Calculated properties

MoHf6N7 (R-3, no. 148) | DFT-r2SCAN | bulk modulus 285 GPa
BiInPt2 (P-6m2, no. 187) | r2SCAN+rVV10 | bulk modulus 131 GPa
In2ScS4 (P-3m1, no. 164) | r2SCAN+rVV10 | bulk modulus 34 GPa
Li2Si2O5 (lithium disilicate) (Imm2, no. 44) | DFT-r2SCAN | bulk modulus 73 GPa